- Cd3Mg in I4/mmm: SG4 c-axis resistivity scaling figure of merit (ρ_0λ) 7.861 10⁻¹⁶ Ω m²
- Hf2Mo in P4/mmm: DFT (PBEsol) c-axis resistivity scaling figure of merit (ρ_0λ) 15.95 10⁻¹⁶ Ω m²
- Ti3Rh2Pt in P4/mmm, on the lattice of Sc3Rh2Pt: r2SCAN meta-GGA c-axis resistivity scaling figure of merit (ρ_0λ) 7.862 10⁻¹⁶ Ω m²
- Y5Zn in P4/mmm: r2SCAN meta-GGA c-axis resistivity scaling figure of merit (ρ_0λ) 23.82 10⁻¹⁶ Ω m²